## gamma-CoV<sub>2</sub>O<sub>6</sub>(010) surface, outermost layer 3 O, subsurface V
r²SCAN+U results
directionally averaged tensile surface stress: -0.4 N/m